K2Au2TiSe4 (space group C222, No. 21) / DFT-PBEsol / computed band gap 0.81 eV